{"formula": "PbMgBa₆O₂", "sg": "Fm3̄m", "case": "+2% biaxial strain in the (001) plane", "xc": "AM05", "electronic DOS in a window of about ±0.2 eV centered on the Fermi energy [states/eV per atom]": 0.968}
{"formula": "NiMoTi₂", "sg": "P4/mmm", "case": "on the lattice of Ti2MoPd", "xc": "MS1", "electronic DOS in a window of about ±0.2 eV centered on the Fermi energy [states/eV per atom]": 0.916, "average band velocity magnitude at EF [10⁵ m/s]": 3.109}
{"formula": "In₂O", "sg": "R3̄m", "xc": "SCAN", "electronic DOS in a window of about ±0.2 eV centered on the Fermi energy [states/eV per atom]": 0.185}
{"formula": "In₄Nb₂Ca", "sg": "I4/mmm", "xc": "HSE06", "electronic DOS in a window of about ±0.2 eV centered on the Fermi energy [states/eV per atom]": 0.352, "arithmetic mean of the Voigt and Reuss shear moduli [GPa]": 57.30, "Young's modulus (Voigt–Reuss–Hill average) [GPa]": 142.9, "elastic stiffness constant C11 [GPa]": 140.8, "elastic stiffness constant C12 [GPa]": 84.28, "elastic stiffness constant C13 [GPa]": 49.37}
{"formula": "Co3PdNi4", "sg": "C2/m", "xc": "GGA-PBEsol", "electronic DOS in a window of about ±0.2 eV centered on the Fermi energy [states/eV per atom]": 1.131, "near-EF spin polarization [%]": -72.08, "largest single-site spin moment (m_max) [μB]": 1.724}
{"formula": "TaSc₄P₅", "sg": "Immm", "xc": "HSE06", "electronic DOS in a window of about ±0.2 eV centered on the Fermi energy [states/eV per atom]": 0.176}
{"formula": "Fe7InN2", "sg": "P4/mmm", "xc": "LDA", "electronic DOS in a window of about ±0.2 eV centered on the Fermi energy [states/eV per atom]": 0.988, "near-EF spin polarization [%]": -39.79, "largest single-site spin moment (m_max) [μB]": 2.767}
{"formula": "Y4Zn3In", "sg": "R-3m", "case": "+1% biaxial strain in the (11-20) plane", "xc": "r²SCAN", "electronic DOS in a window of about ±0.2 eV centered on the Fermi energy [states/eV per atom]": 0.765, "E(ε) − E(0) [meV per atom]": 1.791, "direction-averaged in-plane stress σip (positive for tension) [GPa]": 1.313}
{"formula": "RuTa₅", "sg": "C2/m", "case": "-1% biaxial strain in the (001) plane", "xc": "WC", "electronic DOS in a window of about ±0.2 eV centered on the Fermi energy [states/eV per atom]": 0.706}
{"formula": "In₄AuAgYb₂", "sg": "Amm2", "case": "-3% uniaxial strain along [010]", "xc": "rMS-RPBEl", "remark": "doubtful", "electronic DOS in a window of about ±0.2 eV centered on the Fermi energy [states/eV per atom]": 0.318}
{"formula": "Au₅Ge", "sg": "R32", "xc": "r²SCAN", "electronic DOS in a window of about ±0.2 eV centered on the Fermi energy [states/eV per atom]": 0.276}
{"formula": "HfGe2", "sg": "Cmcm", "xc": "v2-sregTM", "electronic DOS in a window of about ±0.2 eV centered on the Fermi energy [states/eV per atom]": 0.282}